formula & space group & functional & remark & mixing enthalpy with respect to P4/mmm SrCaO2 and P4/mmm BaSrO2 [meV atom⁻¹] \\
\hline
monoclinic Ca2Sr3BaO6 & C2/m, #12 & r2SCAN0 & doubtful: it includes the strain energy of another functional's geometry & 3.339 \\